## isolated V atom on free-standing monolayer 1H-MoS2 with one Re-for-Mo substitution
rev-vdW-DF2 on r2SCAN+rVV10 geometries results
remark: not checked against measurements; assumes that the spin changes freely; a lower state that displaces an atom of the sheet isn't counted
Eb for penetration through the sheet, from the most stable site: 1.80 eV

## one hafnium atom on free-standing monolayer 1H-MoSe2 with a vacancy of one molybdenum and all its six selenium neighbours
r2SCAN+rVV10 results
remark: not checked against measurements; the empty opening is metastable; leaving the opening costs more
Eb for penetration through the sheet, from the most stable site: 0.40 eV

## single Re atom on freestanding 1H-WS2 monolayer with two adjacent S column vacancies (four S atoms missing)
rev-vdW-DF2 on r2SCAN+rVV10 geometries results
remark: not checked against measurements; leaving the opening costs more; at its deepest site the atom has taken the place of one W, which it pushed off
Eb for penetration through the sheet, from the most stable site: 1.89 eV

## single Ga atom on freestanding pristine monolayer 1H-WSe2
rev-vdW-DF2 on r2SCAN+rVV10 geometries results
remark: not checked against measurements
Eb for penetration through the sheet, from the most stable site: 3.92 eV